Simulation summary

formula, system, theory, remark, result
reaction Al(N(CH3)2)2(acac)* → Al(N(CH3)2)2* + acac* on Al-terminated θ-CuAl2(001), acac: acetylacetonate, RPBE//rev-vdW-DF2, the surface itself rearranges; DFT didn't follow the whole path, barrier height from the adsorbed reactant to the transition state 1.23 eV; TS energy vs. gas-phase reactant 0.60 eV
the reaction CNH* → NH* + C* on Ru(0001), -, r²SCAN+rVV10//rev-vdW-DF2, the same calculation in rev-vdW-DF2 missed its lab check, barrier height from the adsorbed reactant to the transition state 0.97 eV
the reaction CNH* → CN* + H* on Si-terminated C49-TiSi2(021) (axes a < c < b), -, rev-vdW-DF2, this method missed its lab check, barrier height from the adsorbed reactant to the transition state 1.03 eV
NH₃* → NH₂* + H* on Rh(111) precovered with 7.0 Cl/nm², 1.01 nm² of surface per periodic cell, r²SCAN+rVV10//rev-vdW-DF2, the same calculation in rev-vdW-DF2 missed its lab check on clean surfaces' barriers; the slab's lower magnetic state isn't used, "barrier height from the adsorbed reactant to the transition state 1.97 eV; reverse activation energy relative to the separately adsorbed products 0.98 eV; TS energy vs. gas-phase reactant 0.72 eV; E_TS(covered) − E_TS(clean), both relative to the gas phase 0.61 eV"
the reaction Ta(cyclo[CCHCHCHCH])(Cp)* → Ta(Cp)* + cyclo[CCHCHCHCH]* on Si-terminated TaSi2(10-12), -, RPBE//rev-vdW-DF2, -, barrier height from the adsorbed reactant to the transition state 0.73 eV
reaction Mo(N(CH3)2)3(NH)* → Mo(N(CH3)2)3N* + H* on Mo/N-terminated β-Mo2N(001), -, rev-vdW-DF2, this method missed its lab check, barrier height from the adsorbed reactant to the transition state 0.96 eV
F–H bond scission in HF* to give F* and H* on Si-terminated hexagonal MoSi₂(101̄1), -, rev-vdW-DF2, this method missed its lab check, barrier height from the adsorbed reactant to the transition state 0.37 eV; TS energy vs. gas-phase reactant 0.13 eV
CH₃N(CH₃)CH₂C(CH₃)(O)O* → CH₃N(CH₂)CH₂C(CH₃)(O)O* + H* on Cu(111), -, rev-vdW-DF2, this method missed its lab check, barrier height from the adsorbed reactant to the transition state 0.92 eV